Calculations on an Ir interstitial defect in Si-I (spin state with total moment 0 μB for defect charge +1 and 1 μB for defect charge 0) with HSE06 (remark: the spin is unsure; from an extrapolated curve; such barriers missed their lab check, and real ones can be far lower) yield a classical capture barrier from the configuration-coordinate curves (hole capture at charge 0) of 0.08 eV.